First-principles data

Task: estimate the rVV10 result for TaS<sub>2</sub>H (space group R3m) (remark: doubtful).
Answer: electron effective mass 0.70 mₑ

Q: What does GGA-PBEsol give for Pb<sub>4</sub>SnTe<sub>5</sub> (space group C2/m) (remark: doubtful)?
A: The electron effective mass is 0.12 mₑ.

Task: estimate the GGA-PBEsol result for CdZn<sub>3</sub>Se<sub>3</sub>Te (space group Cm).
Answer: electron effective mass 0.07 mₑ

Task: estimate the r²SCAN result for stannite Ag<sub>2</sub>CdGeSe<sub>4</sub> (remark: doubtful: the gap is so narrow that the bands may be inverted).
Answer: electron effective mass 0.06 mₑ

Q: What does r²SCAN+D3(BJ) give for Na2YSbO4 (space group P2/m)?
A: The electron effective mass is 0.47 mₑ.

Q: What does DFT-LDA give for InPS<sub>2</sub>Se<sub>2</sub> (space group P1) (remark: doubtful)?
A: The electron effective mass is 1.30 mₑ.

Task: estimate the GGA-PBEsol result for BaPbS<sub>2</sub> (space group Pm).
Answer: electron effective mass 0.30 mₑ

Q: What does r²SCAN+D3(BJ)-ATM give for KLiTl<sub>2</sub>O<sub>2</sub> (space group Cm)?
A: The electron effective mass is 0.47 mₑ.

Q: What does GGA-PBEsol give for rhombohedral RbK₄AuP₂ (rubidium potassium gold phosphide) (space group #166)?
A: The electron effective mass is 0.26 mₑ.

Q: What does rVV10 give for Na<sub>3</sub>Ca<sub>3</sub>AsSb<sub>2</sub> (space group P-62m)?
A: The electron effective mass is 0.14 mₑ.

Task: estimate the DFT-LDA result for In2Al3P2As3 (space group R3m).
Answer: electron effective mass 0.35 mₑ

Task: estimate the r²SCAN+D4 result for AgZnAlS<sub>3</sub> (space group Cm).
Answer: electron effective mass 0.22 mₑ

Q: What does GGA-PBEsol give for BaSrZnF<sub>6</sub> (space group Imm2)?
A: The electron effective mass is 0.57 mₑ.

Task: estimate the r²SCAN+rVV10 result for GaBiIn<sub>2</sub>S<sub>6</sub> (space group Cm).
Answer: electron effective mass 0.59 mₑ

Q: What does r²SCAN give for CdZn5S5Se (space group P3m1)?
A: The electron effective mass is 0.18 mₑ.

Task: estimate the HSE result for Ba<sub>4</sub>BiSb<sub>3</sub>O<sub>10</sub> (space group P1).
Answer: electron effective mass 1.01 mₑ